Calculated properties

r²SCAN-D4//ωB97X-D3(BJ) predicts that the gas-phase silylation Si(CH3)3(N(CH3)2) + SiH4 → CH3N(CH3)Si(CH3)2SiH3 + CH4 (remark: not checked against measurements) has an activation enthalpy at 298 K (from separated reactants, singlet path) of 279.1 kJ/mol.
detailed balance with unit sticking on RPBE//rev-vdW-DF2 gives AlH(CH$_3$)I(ads) on Al$_3$Ti(110) with Al termination (remark: the same calculation in rev-vdW-DF2 missed its lab check on binding energies) a log10 of the desorption rate constant in s⁻¹ (200 °C) of 5.2, a log10 of the desorption rate constant in s⁻¹ (300 °C) of 7.3 and a log10 of the desorption rate constant in s⁻¹ (400 °C) of 8.8.
rev-vdW-DF2 predicts that side-chain bond scission in cyclo[C(C(CH)(CH$_3$))CHCHC(CH$_2$)CHCH]* to form cyclo[C(C(C)(CH$_3$))CHCHC(CH$_2$)CHCH]* and H* on Ru(10-11) has a C-H distance in the transition state (breaking bond) of 1.59 Å, a magnitude of the transition state's imaginary frequency (rigid slab) of 796 cm-1, a net Bader charge on the adsorbate in the transition state of -0.98 e and a zero-point correction to the forward barrier of -0.10 eV.
LC-ωPBE-D3(BJ)/SMD//B3LYP-D4 predicts that the H$_3$PO$_4$-promoted aqueous-phase hydrolysis of the Si-O linkage in the Si(OSiH$_3$)(OH)$_2$-OSiH$_3$ cluster representing SiO$_2$ (plus 3 explicit H2O, etchant conc. 1 M, proceeding associatively on a path other than the lowest found) (remark: this method missed its lab check) has a Gibbs energy barrier at 25 °C (largest rise from the reactants or any minimum reached first) of 84.0 kJ/mol.
HSE06 predicts that an O atom (bonded to 4 Hf at 2.11 to 2.33 Å; 1.9 Å into the amorphous HfO2 from the SiO2/HfO2 interface nearest the channel's upper face) in a stack of HfO$_2$/SiO$_2$/Si(001) (remark: one small model of the interface) has an intrinsic-atomic-orbital (IAO) charge of O (ground state) of -0.81 e.
HSE06 ΔSCF on r²SCAN geometries gives an In atom (with a share of the trapped electrons; neighbours O at 2.15, 2.18, 2.31 and 2.35 Å; nearest metal Zn at 2.64 Å; 2.8 Å from the defect) at interstitial H (charge -1; as a hydroxyl; nearest metals Ga at 2.5 Å, In at 2.8 Å, Zn at 3.1 Å, Ga at 3.2 Å and Zn at 5.4 Å) in amorphous InGaZnO4 of low density (5.24 g/cm³) (remark: not checked against measurements; a learned potential made the glass; it may ionize in a larger cell; metals trap two of the electrons, and in HSE06 such forms are almost never as stable as charge +1; includes a lasting rearrangement of the glass; without the cell's charged background, about 0.2 eV higher per unit of positive charge) a core-level In 3d binding-energy shift (relative to its element's mean in the defect-free film) of -0.49 eV.
HSE06 on r²SCAN+rVV10 geometries gives a 4-layer stack of MoS2 in AbA BcB AbA BcB stacking (sites lettered from the bottom, anions in capitals, in an applied vertical field D/ε0, positive upward, atoms held fixed, steps are vacuum above minus below, without the applied field's own drop) (remark: not checked against measurements) an electrostatic potential step at -2 V/nm of -4109.8 mV, an electrostatic potential step at 0 V/nm of -49.6 mV and an electrostatic potential step at 2 V/nm of 4010.8 mV.
HSE06 gives the Au$_\text{Mg}$ defect in MgO (lowest formation energy configuration for each q) (remark: the supercell may bias an open shell's anisotropy; not checked against measurements) a lowest principal value of the elastic dipole (positive if it expands the crystal) (charge 0) of 7.2 eV, a middle principal value of the elastic dipole (positive if it expands the crystal) (charge 0) of 7.2 eV and a highest principal value of the elastic dipole (positive if it expands the crystal) (charge 0) of 17.2 eV.